Calculated properties

Fe2Pt6Ni (#69)
functional: r2SCAN
density of states within about 0.4 eV of the Fermi level: 0.561 states/eV per atom
spin polarisation near the Fermi level: -36.42 %
largest spin moment on one atom: 3.477 μB

Sr2Cu4ZnSi3 (C222), Ga substituting for Si (4-fold site), 1 in 9
functional: OFR2
density of states within about 0.4 eV of the Fermi level: 0.408 states/eV per atom